First-principles data

[HSE06] Ga2Al2P2NSb (Pmm2, #25): average DOS within approximately ±0.2 eV of the Fermi level = 0.053 states/eV per atom, shear modulus (VRH average) = 51.29 GPa, modulus of elasticity (Hill average) = 128.7 GPa, Poisson's ratio νH in the Hill approximation = 0.255, longitudinal wave speed cL in a polycrystal = 6.059 km/s, transverse wave speed cT in a polycrystalline solid = 3.475 km/s